Calculated properties

formula & system & method & remark & net spin moment of the cell at charge +1 [μ_B] & minimum silicon–silicon separation across the vacancy in the +1 charge state [angstrom] & peak single-atom spin from Hirshfeld population analysis, on Si, in the +1 charge state [μ_B] \\
\hline
near-interface O vacancy in SiO$_{2}$/Si(111) & z = 3.8 Å into a-SiO$_{2}$ (z = 0 at interface 2), bonding neighbors: 2 Si & HSE & one site in one model & 1 & 4.42 & 0.69 \\